DFT results

ωB97X-D3(BJ) predicts that gaseous TaPhF4⁻ (doublet, anion of: tetrafluoro(phenyl)tantalum) has a Ta-C distance (center to ligand) of 2.075 Å, a shortest Ta-F distance (center to ligand) of 1.934 Å, a longest Ta-F distance (center to ligand) of 1.950 Å, a smallest C-Ta-F angle of 100 degrees, a largest C-Ta-F angle of 104 degrees and a smallest F-Ta-F angle of 84 degrees.
ωB97X-D3(BJ) predicts that gaseous Ta(vinyl)F4 (name: tetrafluoro(vinyl)tantalum) has a Ta-C distance (center to ligand) of 2.118 Å, a shortest Ta-F distance (center to ligand) of 1.861 Å, a longest Ta-F distance (center to ligand) of 1.885 Å, a smallest C-Ta-F angle of 88 degrees, a largest C-Ta-F angle of 116 degrees and a smallest F-Ta-F angle of 91 degrees.
ωB97X-D3(BJ) predicts that gaseous Ta(CF3)Cl4 (name: tetrachloro(trifluoromethyl)tantalum) has a Ta-C distance of 2.246 Å, a shortest Ta-Cl distance (center to ligand) of 2.253 Å, a longest Ta-Cl distance (center to ligand) of 2.288 Å, a smallest C-Ta-Cl angle of 82 degrees, a largest C-Ta-Cl angle of 124 degrees and a smallest Cl-Ta-Cl angle of 94 degrees.
ωB97X-D3(BJ) predicts that gaseous Ta(iPr)Cl4⁻ (doublet, anion of: tetrachloro(isopropyl)tantalum) has a Ta-C distance (center to ligand) of 2.155 Å, a shortest Ta-Cl distance (center to ligand) of 2.346 Å, a longest Ta-Cl distance (center to ligand) of 2.423 Å, a smallest C-Ta-Cl angle of 89 degrees, a largest C-Ta-Cl angle of 119 degrees and a smallest Cl-Ta-Cl angle of 89 degrees.
ωB97X-D3(BJ) predicts that gaseous Ta(tBu)F4 (name: (tert-butyl)tetrafluorotantalum) has a Ta-C distance (center to ligand) of 2.130 Å, a shortest Ta-F distance (center to ligand) of 1.870 Å, a longest Ta-F distance (center to ligand) of 1.887 Å, a smallest C-Ta-F angle of 92 degrees, a largest C-Ta-F angle of 111 degrees and a smallest F-Ta-F angle of 88 degrees.
PBE0-D3(BJ) predicts that gaseous Ta(iBu)Cl4 has a Ta-C distance (centre to ligand) of 2.133 Å, a shortest Ta-Cl distance (centre to ligand) of 2.270 Å, a longest Ta-Cl distance (centre to ligand) of 2.318 Å, an intrinsic atomic orbital charge on the central Ta of 1.35 e and a Bader charge on the central Ta of 2.52 e.
ωB97X-D3(BJ) gives the bimolecular gas-phase exchange TaF5 + Al(CH3)3 → Ta(CH3)F4 + Al(CH3)2F a Ta-C distance (new bond in the first product) of 2.12 Å, a Ta-C Mayer bond order (new bond in the first product) of 1.10, a Hirshfeld charge on the Ta in the first product of 0.94 e, a Al-F distance (new bond in the second product) of 1.67 Å, a Al-F Mayer bond order (new bond in the second product) of 1.06 and a Hirshfeld charge on the Al in the second product of 0.65 e.
PBE0-D3(BJ) gives gaseous TaMe2 (remark: a ground state's spin is unsure) a Ta-C distance (centre to ligand) of 2.078 Å, an intrinsic atomic orbital charge on the central Ta of 0.63 e and a Bader charge on the central Ta of 1.01 e.
ωB97X-D3(BJ) predicts that gaseous Ta(vinyl)F4⁺ (doublet, cation of: tetrafluoro(vinyl)tantalum) has a Ta-C distance (center to ligand) of 2.412 Å, a Ta-F distance (center to ligand) of 1.824 Å, a smallest C-Ta-F angle of 81 degrees, a largest C-Ta-F angle of 176 degrees, a smallest F-Ta-F angle of 96 degrees and a largest F-Ta-F angle of 120 degrees.
PBE0-D3(BJ) gives gaseous Ta(vinyl)Cl4 a Ta-C distance (centre to ligand) of 2.118 Å, a shortest Ta-Cl distance (centre to ligand) of 2.276 Å, a longest Ta-Cl distance (centre to ligand) of 2.313 Å, an intrinsic atomic orbital charge on the central Ta of 1.34 e and a Bader charge on the central Ta of 2.54 e.
ωB97X-D3(BJ) predicts that gaseous TaMe2⁺ (triplet, cation of: dimethyltantalum) has a Ta-C distance (center to ligand) of 2.068 Å and a C-Ta-C angle of 113 degrees.
ωB97X-D3(BJ) gives the post-reaction complex of the ligand exchange Ta(CH3)3Cl2 + BH3 → TaH(CH3)2Cl2 + BH2CH3 in the gas phase (spin-zero state) a Ta-C distance (bond that the reaction breaks) of 3.83 Å, a Ta-C Mayer bond order (bond that the reaction breaks) of 0.00, a B-H distance (bond that the reaction breaks) of 1.27 Å, a B-H Mayer bond order (bond that the reaction breaks) of 0.57, a Ta-H distance (bond that the reaction forms) of 2.00 Å and a Ta-H Mayer bond order (bond that the reaction forms) of 0.35.
ωB97X-D3(BJ) gives gaseous TaMe4 (name: tetramethyltantalum) (remark: a structure keeps a stray imaginary mode) a Ta-C distance (center to ligand) of 2.153 Å, a smallest C-Ta-C angle of 105 degrees and a largest C-Ta-C angle of 120 degrees.
ωB97X-D3(BJ) gives the gas-phase ligand exchange TaCl5 + Al(C2H5)3 → Ta(C2H5)Cl4 + Al(C2H5)2Cl a Ta-C distance (new bond in the first product) of 2.13 Å, a Ta-C Mayer bond order (new bond in the first product) of 1.06, a Hirshfeld charge on the Ta in the first product of 0.62 e, a Al-Cl distance (new bond in the second product) of 2.11 Å, a Al-Cl Mayer bond order (new bond in the second product) of 1.14 and a Hirshfeld charge on the Al in the second product of 0.56 e.